r2SCAN run on InGaZnO4 quenched into the amorphous state at 270 K ps⁻¹, O atom (bonded to 1 In, 1 Ga and 1 Zn; to 1 In, 1 Ga and 2 Zn without the defect; 2.71 Å from the defect) at an O vacancy (charge +2; the missing O was bonded to 3 In and 1 Ga; nearest metals In at 2.0 Å, In at 2.2 Å, Ga at 2.8 Å, In at 2.8 Å and In at 3.5 Å) (remark: not checked against measurements; a learned potential made the glass; the structure isn't a minimum in HSE06; includes a lasting rearrangement of the glass; without the cell's charged background, about 0.2 eV higher per unit of positive charge; with the core hole its sign may differ) finished: initial-state O 1s binding-energy shift (relative to its element's mean in the defect-free film) = -0.20 eV, initial-state O 1s binding-energy shift (relative to the same atom without the defect) = -0.44 eV